DFT results

Boltzmann equation in r2SCAN, with Al's mass set to 69.7 run on Ba₅Al₆O₁₄ in #36, temperature: 300, mass of: Al, mass: 69.7 finished: share of the lattice thermal conductivity that is tunnelling between modes at 300 K by the Boltzmann equation in r2SCAN, with one element's mass changed = 14.50 %, share of the heat-carrying phonons' scattering that is by four-phonon collisions at 300 K by the Boltzmann equation in r2SCAN, with one element's mass changed = 5.8 %, free path beyond which half of the heat is carried at 300 K by the Boltzmann equation in r2SCAN, with one element's mass changed = 56.0 nm, lattice thermal conductivity along a at 300 K by the Boltzmann equation in r2SCAN, with one element's mass changed = 2.68 W/(m K), lattice thermal conductivity along b at 300 K by the Boltzmann equation in r2SCAN, with one element's mass changed = 3.06 W/(m K), lattice thermal conductivity along c at 300 K by the Boltzmann equation in r2SCAN, with one element's mass changed = 2.55 W/(m K)
Boltzmann equation in r2SCAN, with Ca's mass set to 24.3 run on CaZn₂O₃ in #36, temperature: 300, mass of: Ca, mass: 24.3 finished: share of the lattice thermal conductivity that is tunnelling between modes at 300 K by the Boltzmann equation in r2SCAN, with one element's mass changed = 4.22 %, share of the heat-carrying phonons' scattering that is by four-phonon collisions at 300 K by the Boltzmann equation in r2SCAN, with one element's mass changed = 12.8 %, free path beyond which half of the heat is carried at 300 K by the Boltzmann equation in r2SCAN, with one element's mass changed = 19.9 nm, lattice thermal conductivity along a at 300 K by the Boltzmann equation in r2SCAN, with one element's mass changed = 7.02 W/(m K), lattice thermal conductivity along b at 300 K by the Boltzmann equation in r2SCAN, with one element's mass changed = 8.68 W/(m K), lattice thermal conductivity along c at 300 K by the Boltzmann equation in r2SCAN, with one element's mass changed = 10.99 W/(m K)
Boltzmann equation in r2SCAN, with Cs's mass set to 23 run on CsMgScS₃ in #63, temperature: 300, mass of: Cs, mass: 23.0 finished: share of the lattice thermal conductivity that is tunnelling between modes at 300 K by the Boltzmann equation in r2SCAN, with one element's mass changed = 6.94 %, share of the heat-carrying phonons' scattering that is by four-phonon collisions at 300 K by the Boltzmann equation in r2SCAN, with one element's mass changed = 13.5 %, free path beyond which half of the heat is carried at 300 K by the Boltzmann equation in r2SCAN, with one element's mass changed = 12.9 nm, lattice thermal conductivity along a at 300 K by the Boltzmann equation in r2SCAN, with one element's mass changed = 4.20 W/(m K), lattice thermal conductivity along b at 300 K by the Boltzmann equation in r2SCAN, with one element's mass changed = 0.89 W/(m K), lattice thermal conductivity along c at 300 K by the Boltzmann equation in r2SCAN, with one element's mass changed = 3.35 W/(m K)
Boltzmann equation in r2SCAN, with Lu's mass set to 24.3 run on olivine Lu₂ZnS₄, temperature: 300, mass of: Lu, mass: 24.3 finished: share of the lattice thermal conductivity that is tunnelling between modes at 300 K by the Boltzmann equation in r2SCAN, with one element's mass changed = 7.48 %, share of the heat-carrying phonons' scattering that is by four-phonon collisions at 300 K by the Boltzmann equation in r2SCAN, with one element's mass changed = 6.1 %, free path beyond which half of the heat is carried at 300 K by the Boltzmann equation in r2SCAN, with one element's mass changed = 81.5 nm, lattice thermal conductivity along a at 300 K by the Boltzmann equation in r2SCAN, with one element's mass changed = 4.41 W/(m K), lattice thermal conductivity along b at 300 K by the Boltzmann equation in r2SCAN, with one element's mass changed = 5.88 W/(m K), lattice thermal conductivity along c at 300 K by the Boltzmann equation in r2SCAN, with one element's mass changed = 5.64 W/(m K)
Boltzmann equation in r2SCAN, with Mg's mass set to 40 run on MgTe in F-43m, temperature: 300, mass of: Mg, mass: 40.0 finished: share of the lattice thermal conductivity that is tunnelling between modes at 300 K by the Boltzmann equation in r2SCAN, with one element's mass changed = 0.71 %, share of the heat-carrying phonons' scattering that is by four-phonon collisions at 300 K by the Boltzmann equation in r2SCAN, with one element's mass changed = 21.0 %, free path beyond which half of the heat is carried at 300 K by the Boltzmann equation in r2SCAN, with one element's mass changed = 105.9 nm, lattice thermal conductivity along a at 300 K by the Boltzmann equation in r2SCAN, with one element's mass changed = 14.38 W/(m K), lattice thermal conductivity along b at 300 K by the Boltzmann equation in r2SCAN, with one element's mass changed = 14.38 W/(m K), lattice thermal conductivity along c at 300 K by the Boltzmann equation in r2SCAN, with one element's mass changed = 14.38 W/(m K)
Boltzmann equation in r2SCAN, with Hf's mass set to 91.2 run on Hf₃SiO₈ in #215, temperature: 300, mass of: Hf, mass: 91.2 finished: share of the lattice thermal conductivity that is tunnelling between modes at 300 K by the Boltzmann equation in r2SCAN, with one element's mass changed = 7.86 %, share of the heat-carrying phonons' scattering that is by four-phonon collisions at 300 K by the Boltzmann equation in r2SCAN, with one element's mass changed = 8.6 %, free path beyond which half of the heat is carried at 300 K by the Boltzmann equation in r2SCAN, with one element's mass changed = 15.0 nm, lattice thermal conductivity along a at 300 K by the Boltzmann equation in r2SCAN, with one element's mass changed = 6.33 W/(m K), lattice thermal conductivity along b at 300 K by the Boltzmann equation in r2SCAN, with one element's mass changed = 6.33 W/(m K), lattice thermal conductivity along c at 300 K by the Boltzmann equation in r2SCAN, with one element's mass changed = 6.33 W/(m K)
Boltzmann equation in r2SCAN, with Hg's mass set to 112.4 run on ordered Hg₀.₂Cd₀.₈S in #160, temperature: 300, mass of: Hg, mass: 112.4 finished: share of the lattice thermal conductivity that is tunnelling between modes at 300 K by the Boltzmann equation in r2SCAN, with one element's mass changed = 5.00 %, share of the heat-carrying phonons' scattering that is by four-phonon collisions at 300 K by the Boltzmann equation in r2SCAN, with one element's mass changed = 41.6 %, free path beyond which half of the heat is carried at 300 K by the Boltzmann equation in r2SCAN, with one element's mass changed = 25.7 nm, lattice thermal conductivity along a at 300 K by the Boltzmann equation in r2SCAN, with one element's mass changed = 3.58 W/(m K), lattice thermal conductivity along b at 300 K by the Boltzmann equation in r2SCAN, with one element's mass changed = 3.58 W/(m K), lattice thermal conductivity along c at 300 K by the Boltzmann equation in r2SCAN, with one element's mass changed = 2.34 W/(m K)
Boltzmann equation in r2SCAN+rVV10, with K's mass set to 133 run on K₂ZnTe₂ in #72, temperature: 300, mass of: K, mass: 133.0 finished: share of the lattice thermal conductivity that is tunnelling between modes at 300 K by the Boltzmann equation in r2SCAN, with one element's mass changed = 10.12 %, share of the heat-carrying phonons' scattering that is by four-phonon collisions at 300 K by the Boltzmann equation in r2SCAN, with one element's mass changed = 11.0 %, free path beyond which half of the heat is carried at 300 K by the Boltzmann equation in r2SCAN, with one element's mass changed = 14.3 nm, lattice thermal conductivity along a at 300 K by the Boltzmann equation in r2SCAN, with one element's mass changed = 0.74 W/(m K), lattice thermal conductivity along b at 300 K by the Boltzmann equation in r2SCAN, with one element's mass changed = 0.65 W/(m K), lattice thermal conductivity along c at 300 K by the Boltzmann equation in r2SCAN, with one element's mass changed = 1.09 W/(m K)
Boltzmann equation in r2SCAN+rVV10, with Cd's mass set to 31 run on CdP₄ in #14, temperature: 300, mass of: Cd, mass: 31.0 finished: share of the lattice thermal conductivity that is tunnelling between modes at 300 K by the Boltzmann equation in r2SCAN, with one element's mass changed = 14.17 %, share of the heat-carrying phonons' scattering that is by four-phonon collisions at 300 K by the Boltzmann equation in r2SCAN, with one element's mass changed = 27.6 %, free path beyond which half of the heat is carried at 300 K by the Boltzmann equation in r2SCAN, with one element's mass changed = 5.2 nm, lattice thermal conductivity along a at 300 K by the Boltzmann equation in r2SCAN, with one element's mass changed = 1.56 W/(m K), lattice thermal conductivity along b at 300 K by the Boltzmann equation in r2SCAN, with one element's mass changed = 1.87 W/(m K), lattice thermal conductivity along c at 300 K by the Boltzmann equation in r2SCAN, with one element's mass changed = 2.08 W/(m K)
Boltzmann equation in r2SCAN, with Be's mass set to 65.4 run on Zn₃BeTe₄ in #121, temperature: 300, mass of: Be, mass: 65.4 finished: share of the lattice thermal conductivity that is tunnelling between modes at 300 K by the Boltzmann equation in r2SCAN, with one element's mass changed = 1.04 %, share of the heat-carrying phonons' scattering that is by four-phonon collisions at 300 K by the Boltzmann equation in r2SCAN, with one element's mass changed = 13.5 %, free path beyond which half of the heat is carried at 300 K by the Boltzmann equation in r2SCAN, with one element's mass changed = 193.1 nm, lattice thermal conductivity along a at 300 K by the Boltzmann equation in r2SCAN, with one element's mass changed = 14.52 W/(m K), lattice thermal conductivity along b at 300 K by the Boltzmann equation in r2SCAN, with one element's mass changed = 14.52 W/(m K), lattice thermal conductivity along c at 300 K by the Boltzmann equation in r2SCAN, with one element's mass changed = 13.77 W/(m K)
Boltzmann equation in r2SCAN, with Os's mass set to 101.1 run on FeSi-type OsSi in P213, temperature: 300, mass of: Os, mass: 101.1 finished: share of the lattice thermal conductivity that is tunnelling between modes at 300 K by the Boltzmann equation in r2SCAN, with one element's mass changed = 1.00 %, share of the heat-carrying phonons' scattering that is by four-phonon collisions at 300 K by the Boltzmann equation in r2SCAN, with one element's mass changed = 4.0 %, free path beyond which half of the heat is carried at 300 K by the Boltzmann equation in r2SCAN, with one element's mass changed = 51.9 nm, lattice thermal conductivity along a at 300 K by the Boltzmann equation in r2SCAN, with one element's mass changed = 19.77 W/(m K), lattice thermal conductivity along b at 300 K by the Boltzmann equation in r2SCAN, with one element's mass changed = 19.77 W/(m K), lattice thermal conductivity along c at 300 K by the Boltzmann equation in r2SCAN, with one element's mass changed = 19.77 W/(m K)
Boltzmann equation in r2SCAN+rVV10, with Mg's mass set to 112.4 run on ordered Mg₀.₂Cd₀.₈Se in #82, temperature: 300, grain: 20, mass of: Mg, mass: 112.4 finished: share of the lattice thermal conductivity that is tunnelling between modes at 300 K by the Boltzmann equation in r2SCAN, with one element's mass changed = 2.61 %, share of the heat-carrying phonons' scattering that is by four-phonon collisions at 300 K by the Boltzmann equation in r2SCAN, with one element's mass changed = 35.2 %, free path beyond which half of the heat is carried at 300 K by the Boltzmann equation in r2SCAN, with one element's mass changed = 152.2 nm, lattice thermal conductivity along a at 300 K by the Boltzmann equation in r2SCAN, with one element's mass changed = 6.21 W/(m K), lattice thermal conductivity along b at 300 K by the Boltzmann equation in r2SCAN, with one element's mass changed = 6.21 W/(m K), lattice thermal conductivity along c at 300 K by the Boltzmann equation in r2SCAN, with one element's mass changed = 5.15 W/(m K)
Boltzmann equation in r2SCAN, with Sr's mass set to 207.2 run on strontianite (SrCO₃), temperature: 300, mass of: Sr, mass: 207.2 finished: share of the lattice thermal conductivity that is tunnelling between modes at 300 K by the Boltzmann equation in r2SCAN, with one element's mass changed = 7.12 %, share of the heat-carrying phonons' scattering that is by four-phonon collisions at 300 K by the Boltzmann equation in r2SCAN, with one element's mass changed = 10.5 %, free path beyond which half of the heat is carried at 300 K by the Boltzmann equation in r2SCAN, with one element's mass changed = 22.5 nm, lattice thermal conductivity along a at 300 K by the Boltzmann equation in r2SCAN, with one element's mass changed = 2.77 W/(m K), lattice thermal conductivity along b at 300 K by the Boltzmann equation in r2SCAN, with one element's mass changed = 2.88 W/(m K), lattice thermal conductivity along c at 300 K by the Boltzmann equation in r2SCAN, with one element's mass changed = 2.90 W/(m K)
Boltzmann equation in r2SCAN+rVV10, with S's mass set to 79 run on ordered ZnTe₀.₅S₀.₅ in #160, temperature: 300, grain: 20, mass of: S, mass: 79.0 finished: share of the lattice thermal conductivity that is tunnelling between modes at 300 K by the Boltzmann equation in r2SCAN, with one element's mass changed = 0.89 %, share of the heat-carrying phonons' scattering that is by four-phonon collisions at 300 K by the Boltzmann equation in r2SCAN, with one element's mass changed = 16.3 %, free path beyond which half of the heat is carried at 300 K by the Boltzmann equation in r2SCAN, with one element's mass changed = 68.1 nm, lattice thermal conductivity along a at 300 K by the Boltzmann equation in r2SCAN, with one element's mass changed = 9.91 W/(m K), lattice thermal conductivity along b at 300 K by the Boltzmann equation in r2SCAN, with one element's mass changed = 9.91 W/(m K), lattice thermal conductivity along c at 300 K by the Boltzmann equation in r2SCAN, with one element's mass changed = 9.33 W/(m K)
Boltzmann equation in r2SCAN, with B's mass set to 1 run on FeB₂ in #62, temperature: 300, mass of: B, mass: 1.0 finished: share of the lattice thermal conductivity that is tunnelling between modes at 300 K by the Boltzmann equation in r2SCAN, with one element's mass changed = 0.01 %, share of the heat-carrying phonons' scattering that is by four-phonon collisions at 300 K by the Boltzmann equation in r2SCAN, with one element's mass changed = 1.8 %, free path beyond which half of the heat is carried at 300 K by the Boltzmann equation in r2SCAN, with one element's mass changed = 575.2 nm, lattice thermal conductivity along a at 300 K by the Boltzmann equation in r2SCAN, with one element's mass changed = 377.15 W/(m K), lattice thermal conductivity along b at 300 K by the Boltzmann equation in r2SCAN, with one element's mass changed = 393.78 W/(m K), lattice thermal conductivity along c at 300 K by the Boltzmann equation in r2SCAN, with one element's mass changed = 370.84 W/(m K)
Boltzmann equation in r2SCAN+rVV10, with S's mass set to 127.6 run on In₂Te₂S in #9, temperature: 300, mass of: S, mass: 127.6 finished: share of the lattice thermal conductivity that is tunnelling between modes at 300 K by the Boltzmann equation in r2SCAN, with one element's mass changed = 3.54 %, share of the heat-carrying phonons' scattering that is by four-phonon collisions at 300 K by the Boltzmann equation in r2SCAN, with one element's mass changed = 18.5 %, free path beyond which half of the heat is carried at 300 K by the Boltzmann equation in r2SCAN, with one element's mass changed = 58.5 nm, lattice thermal conductivity along a at 300 K by the Boltzmann equation in r2SCAN, with one element's mass changed = 2.08 W/(m K), lattice thermal conductivity along b at 300 K by the Boltzmann equation in r2SCAN, with one element's mass changed = 1.37 W/(m K), lattice thermal conductivity along c at 300 K by the Boltzmann equation in r2SCAN, with one element's mass changed = 2.13 W/(m K)
Boltzmann equation in r2SCAN, with Ga's mass set to 114.8 run on CuMg₂GaSe₄ in #121, temperature: 300, mass of: Ga, mass: 114.8 finished: share of the lattice thermal conductivity that is tunnelling between modes at 300 K by the Boltzmann equation in r2SCAN, with one element's mass changed = 2.00 %, share of the heat-carrying phonons' scattering that is by four-phonon collisions at 300 K by the Boltzmann equation in r2SCAN, with one element's mass changed = 17.0 %, free path beyond which half of the heat is carried at 300 K by the Boltzmann equation in r2SCAN, with one element's mass changed = 87.1 nm, lattice thermal conductivity along a at 300 K by the Boltzmann equation in r2SCAN, with one element's mass changed = 6.18 W/(m K), lattice thermal conductivity along b at 300 K by the Boltzmann equation in r2SCAN, with one element's mass changed = 6.18 W/(m K), lattice thermal conductivity along c at 300 K by the Boltzmann equation in r2SCAN, with one element's mass changed = 5.57 W/(m K)
Boltzmann equation in r2SCAN+rVV10, with Po's mass set to 127.6 run on LiGaPo₂ in #122, temperature: 300, mass of: Po, mass: 127.6 finished: share of the lattice thermal conductivity that is tunnelling between modes at 300 K by the Boltzmann equation in r2SCAN, with one element's mass changed = 2.80 %, share of the heat-carrying phonons' scattering that is by four-phonon collisions at 300 K by the Boltzmann equation in r2SCAN, with one element's mass changed = 25.2 %, free path beyond which half of the heat is carried at 300 K by the Boltzmann equation in r2SCAN, with one element's mass changed = 32.2 nm, lattice thermal conductivity along a at 300 K by the Boltzmann equation in r2SCAN, with one element's mass changed = 2.29 W/(m K), lattice thermal conductivity along b at 300 K by the Boltzmann equation in r2SCAN, with one element's mass changed = 2.29 W/(m K), lattice thermal conductivity along c at 300 K by the Boltzmann equation in r2SCAN, with one element's mass changed = 2.68 W/(m K)
Boltzmann equation in r2SCAN+rVV10, with As's mass set to 209 run on Al₂BiAs in #122, temperature: 300, mass of: As, mass: 209.0 finished: share of the lattice thermal conductivity that is tunnelling between modes at 300 K by the Boltzmann equation in r2SCAN, with one element's mass changed = 0.59 %, share of the heat-carrying phonons' scattering that is by four-phonon collisions at 300 K by the Boltzmann equation in r2SCAN, with one element's mass changed = 17.8 %, free path beyond which half of the heat is carried at 300 K by the Boltzmann equation in r2SCAN, with one element's mass changed = 243.0 nm, lattice thermal conductivity along a at 300 K by the Boltzmann equation in r2SCAN, with one element's mass changed = 28.68 W/(m K), lattice thermal conductivity along b at 300 K by the Boltzmann equation in r2SCAN, with one element's mass changed = 28.68 W/(m K), lattice thermal conductivity along c at 300 K by the Boltzmann equation in r2SCAN, with one element's mass changed = 24.40 W/(m K)
Boltzmann equation in r2SCAN+rVV10, with Sn's mass set to 28.1 run on Al2Sn4O10(O2) in P-1, temperature: 300, grain: 20, mass of: Sn, mass: 28.1 finished: share of the lattice thermal conductivity that is tunnelling between modes at 300 K by the Boltzmann equation in r2SCAN, with one element's mass changed = 15.07 %, share of the heat-carrying phonons' scattering that is by four-phonon collisions at 300 K by the Boltzmann equation in r2SCAN, with one element's mass changed = 20.5 %, free path beyond which half of the heat is carried at 300 K by the Boltzmann equation in r2SCAN, with one element's mass changed = 6.2 nm, lattice thermal conductivity along a at 300 K by the Boltzmann equation in r2SCAN, with one element's mass changed = 3.92 W/(m K), lattice thermal conductivity along b at 300 K by the Boltzmann equation in r2SCAN, with one element's mass changed = 3.39 W/(m K), lattice thermal conductivity along c at 300 K by the Boltzmann equation in r2SCAN, with one element's mass changed = 4.08 W/(m K)
Boltzmann equation in r2SCAN+rVV10, with Ac's mass set to 88.9 run on Ac₃InS₆ in #36, temperature: 300, mass of: Ac, mass: 88.9 finished: share of the lattice thermal conductivity that is tunnelling between modes at 300 K by the Boltzmann equation in r2SCAN, with one element's mass changed = 5.81 %, share of the heat-carrying phonons' scattering that is by four-phonon collisions at 300 K by the Boltzmann equation in r2SCAN, with one element's mass changed = 4.8 %, free path beyond which half of the heat is carried at 300 K by the Boltzmann equation in r2SCAN, with one element's mass changed = 74.3 nm, lattice thermal conductivity along a at 300 K by the Boltzmann equation in r2SCAN, with one element's mass changed = 3.24 W/(m K), lattice thermal conductivity along b at 300 K by the Boltzmann equation in r2SCAN, with one element's mass changed = 2.98 W/(m K), lattice thermal conductivity along c at 300 K by the Boltzmann equation in r2SCAN, with one element's mass changed = 3.97 W/(m K)
Boltzmann equation in r2SCAN, with Pt's mass set to 106.4 run on half-Heusler TiPtSn, temperature: 300, mass of: Pt, mass: 106.4 finished: share of the lattice thermal conductivity that is tunnelling between modes at 300 K by the Boltzmann equation in r2SCAN, with one element's mass changed = 0.44 %, share of the heat-carrying phonons' scattering that is by four-phonon collisions at 300 K by the Boltzmann equation in r2SCAN, with one element's mass changed = 3.9 %, free path beyond which half of the heat is carried at 300 K by the Boltzmann equation in r2SCAN, with one element's mass changed = 99.6 nm, lattice thermal conductivity along a at 300 K by the Boltzmann equation in r2SCAN, with one element's mass changed = 17.89 W/(m K), lattice thermal conductivity along b at 300 K by the Boltzmann equation in r2SCAN, with one element's mass changed = 17.89 W/(m K), lattice thermal conductivity along c at 300 K by the Boltzmann equation in r2SCAN, with one element's mass changed = 17.89 W/(m K)
Boltzmann equation in r2SCAN, with Ag's mass set to 197 run on K₂AgP in #63, temperature: 300, mass of: Ag, mass: 197.0 finished: share of the lattice thermal conductivity that is tunnelling between modes at 300 K by the Boltzmann equation in r2SCAN, with one element's mass changed = 6.97 %, share of the heat-carrying phonons' scattering that is by four-phonon collisions at 300 K by the Boltzmann equation in r2SCAN, with one element's mass changed = 11.6 %, free path beyond which half of the heat is carried at 300 K by the Boltzmann equation in r2SCAN, with one element's mass changed = 13.3 nm, lattice thermal conductivity along a at 300 K by the Boltzmann equation in r2SCAN, with one element's mass changed = 1.41 W/(m K), lattice thermal conductivity along b at 300 K by the Boltzmann equation in r2SCAN, with one element's mass changed = 1.27 W/(m K), lattice thermal conductivity along c at 300 K by the Boltzmann equation in r2SCAN, with one element's mass changed = 1.74 W/(m K)
Boltzmann equation in r2SCAN+rVV10, with Ge's mass set to 28.1 run on GeAsS in #2, temperature: 300, mass of: Ge, mass: 28.1 finished: share of the lattice thermal conductivity that is tunnelling between modes at 300 K by the Boltzmann equation in r2SCAN, with one element's mass changed = 0.54 %, share of the heat-carrying phonons' scattering that is by four-phonon collisions at 300 K by the Boltzmann equation in r2SCAN, with one element's mass changed = 12.0 %, free path beyond which half of the heat is carried at 300 K by the Boltzmann equation in r2SCAN, with one element's mass changed = 57.1 nm, lattice thermal conductivity along a at 300 K by the Boltzmann equation in r2SCAN, with one element's mass changed = 6.96 W/(m K), lattice thermal conductivity along b at 300 K by the Boltzmann equation in r2SCAN, with one element's mass changed = 16.40 W/(m K), lattice thermal conductivity along c at 300 K by the Boltzmann equation in r2SCAN, with one element's mass changed = 4.22 W/(m K)